compound; space group; case; theory; result
Ca2NiSi3; Fmmm; (012) surface, no spin; r2SCAN meta-GGA; surface energy σ 1.10 J/m^2
Gd15TiSi8O40; P1, No. 1; -; r2SCAN meta-GGA; mean atomic volume 12.8 A^3/atom